First-principles data

Calculations on EuSb3O8 in C2 with DFT (r2SCAN) yield an enthalpy of formation of -1.89 eV/atom.

Calculations on MgMnVTe₃ in P6̄c2 (double counting: following, kelvin: 600) with PBEsol+DMFT at 600 K with no U on the anions, paramagnetic yield a PM-state E_gap (DMFT) of 0.4 eV, a largest dynamically screened local magnetic moment along a single axis in the paramagnetic phase (DMFT) of 4.7 Bohr magnetons and a largest unscreened (instantaneous) local moment along one axis within DMFT of 4.75 Bohr magnetons.